Within B3LYP-D4/C-PCM, the third transition state in the aqueous cleavage of the Ge-Ge bond of Ge(GeH3)(OH)2-GeH3 (a cluster model of germanium) by OH⁻ (1 further explicit water, etchant at 1 mol/L, associative path; at this point: H transfer) is found to have an interatomic distance r(Ge-Ge) for the bond to the departing group of 4.115 angstrom and a magnitude of the imaginary frequency ν‡ of 1366 cm⁻¹.
Within B3LYP-D4/C-PCM, the second intermediate in the aqueous cleavage of the Ge-Ge bond of Ge(GeH3)(OH)2-GeH3 (a cluster model of germanium) by HF2⁻ (3 further explicit waters, etchant at 1 mol/L, associative path; at this point: with the bond broken and a new group on the center) is found to have an interatomic distance r(Ge-Ge) for the bond to the departing group of 4.086 angstrom, a Ge–F bond distance (new bond) of 1.792 angstrom and a bond angle between the newly attached and departing groups of 147 deg.